Simulation summary

GGA-PBE run on rhombohedral NaLiSbNbS6 [R3] finished: unit cell dimension a = 6.367 angstrom, c lattice constant = 21.75 angstrom, crystal density = 2.850 g cm⁻³, average nearest-neighbour interatomic distance = 2.486 angstrom, shortest S–X distance (X in the first shell) = 2.360 angstrom, first-shell S bond distance (max.) = 2.961 angstrom
GGA-PBE run on orthorhombic K2BaSi4 [Ima2], +1.6% uniaxial strain along [010] finished: unit cell dimension a = 9.964 angstrom, unit-cell parameter b = 19.51 angstrom, c lattice constant = 8.938 angstrom, crystal density = 2.507 g cm⁻³, average nearest-neighbour interatomic distance = 2.809 angstrom, shortest Si–X distance (X in the first shell) = 2.404 angstrom
r²SCAN run on HfZrMo2Si2 [Pmc21], -1.6% biaxial strain in the (001) plane finished: unit cell dimension a = 3.449 angstrom, unit-cell parameter b = 8.065 angstrom, c lattice constant = 7.047 angstrom, crystal density = 8.772 g cm⁻³, average nearest-neighbour interatomic distance = 2.570 angstrom, shortest Mo–X distance (X in the first shell) = 2.487 angstrom
GGA-PBEsol run on hexagonal TaMnFe4 [P63mc] finished: unit cell dimension a = 4.658 angstrom, c lattice constant = 7.567 angstrom, crystal density = 10.73 g cm⁻³, average nearest-neighbour interatomic distance = 2.424 angstrom